compound & symmetry & method & bandgap difference (lowest direct − fundamental, DD-r2SCANH) [eV] \\
\hline
LiGaGe2Se6 & Cc & DD-r2SCANH with spin-orbit coupling & 0.00 \\
ordered PbZr$_{0.4}$Ti$_{0.6}$O$_3$ & Pmm2 & DD-r2SCANH with spin-orbit coupling & 0.17 \\
AgAlSeS & Cc & DD-r2SCANH with spin-orbit coupling & 0.00 \\
Ca$_3$TeO$_6$ & P2$_1$/c & DD-r2SCANH with spin-orbit coupling & 0.30 \\
zinc indium aluminum oxide ZnInAlO$_4$ & Cmcm & DD-r2SCANH with spin-orbit coupling & 0.18 \\
zircon-type LuPO$_4$ & I4$_1$/amd & DD-r2SCANH with spin-orbit coupling & 0.00 \\
ordered Mg$_{0.75}$Zn$_{0.25}$Se & P$\bar{4}$3m & DD-r2SCANH with spin-orbit coupling & 0.00 \\
Ba3AlSb3 & Cmce & DD-r2SCANH with spin-orbit coupling & 0.00 \\
TlTiSbO6 & P312 & DD-r2SCANH with spin-orbit coupling & 0.25 \\
PtSnO4 & P2/m & DD-r2SCANH with spin-orbit coupling & 0.00 \\
AlTaO4 & C2/m & DD-r2SCANH with spin-orbit coupling & 0.32 \\
Ag$_2$HgSiTeS$_3$ & Cm & DD-r2SCANH with spin-orbit coupling & 0.21 \\
sodalite-type Ca$_4$Al$_6$O$_{13}$ & - & DD-r2SCANH & 0.01 \\
calcium cadmium hafnium oxide CaCdHf$_2$O$_6$ & R3 & DD-r2SCANH with spin-orbit coupling & 0.11 \\
Cd5Te4S & Imm2 & DD-r2SCANH with spin-orbit coupling & 0.00 \\
K$_2$Ag$_2$GeSe$_4$ & Fddd & DD-r2SCANH with spin-orbit coupling & 0.04 \\